Calculated properties

## K2NiF4-type Ca2SiO4 [I4/mmm], +2% biaxial strain in the (100) plane, other dimensions held
r2SCAN meta-GGA results
minimum optical phonon frequency ω_min at the Γ point (imaginary modes negative): 184.9 cm-1
orientationally averaged electronic relative permittivity εr,∞: 3.494
mean long-wavelength refractive index: 1.869
experiment: unstrained Ca2SiO4 (β (larnite), P21/c): refractive index 1.715 (at 589 nm)